Computed values

We ran r2SCAN meta-GGA on substitutional N on an O site near the amorphous HfO$_{2}$/amorphous In$_{3}$GaZn$_{2}$O$_{8}$ interface (2.6 Å from interface 1 on the amorphous In$_{3}$GaZn$_{2}$O$_{8}$ side) (remark: one site in one model; shallow levels aren't counted; includes a wider rearrangement of the stack; a more oxidized form may be more stable; its depth differs with its charge) and found that its stable charge with the Fermi level at the VBM of amorphous In3GaZn2O8 is 5 e and its stable charge with the Fermi level at the CBM of amorphous In3GaZn2O8 is -1 e. When substitutional In on an Al site near the amorphous Al$_{2}$O$_{3}$/amorphous In$_{3}$GaZn$_{2}$O$_{8}$ interface (4-coordinated site (all O) in amorphous Al$_{2}$O$_{3}$, 0.3 Å away from interface 1) is calculated with r2SCAN meta-GGA (remark: one site in one model; shallow levels aren't counted; a charge may be bound only by the small cell), the stable charge with the Fermi level at the VBM of amorphous In3GaZn2O8 is 1 e and the stable charge with the Fermi level at the CBM of amorphous In3GaZn2O8 is 0.00 e.